Simulation summary

MgZn2Te3 (space group Cc) by G0W0 with spin-orbit coupling -> theoretical band gap 2.74 eV
Nb2Ti3C5 (101) (space group C2/m, No. 12) by r2SCAN -> work function 3.82 eV
Ti2V2C3 (space group R-3m), rich: C by r2SCAN -> surface energy of the lowest termination of the easiest face at the C-rich limit 2.09 J/m², work function of the lowest termination of the easiest face at the C-rich limit 4.38 eV
Nb5Sr2O9 (001) (space group P4/mmm, No. 123) by RPBE -> adsorption energy of CO by RPBE -1.603 eV
Hf6N (space group P-31c), (11-22) surface by r2SCAN -> surface energy 2.01 J/m²
Zr4BC3 (space group Pm-3m, No. 221) by r2SCAN -> density 6.36 g/cm³, cohesive energy 7.32 eV/atom, states at Fermi level 0.248 per eV per atom
Cu2VTi (space group P4/nmm, No. 129) by r2SCAN -> net moment 0.00 μB per atom
Ta2MgSr3O9 (space group P-3m1, No. 164) by r2SCAN -> energy of formation -3.31 eV per atom
AgErSb2 (001) (space group P4/nmm, No. 129) by r2SCAN -> adsorption energy of whole H2 in r2SCAN -0.29 eV
SnHgCu2TeSe3 (space group Cm, No. 8) by HSE06 -> theoretical least direct gap 0.29 eV
HgPbO2 (space group R-3m, No. 166) by vdW-DF-cx -> energy of formation -0.71 eV per atom
Tl2O3 (0001) (space group R-3c, No. 167) by r2SCAN -> work function 6.37 eV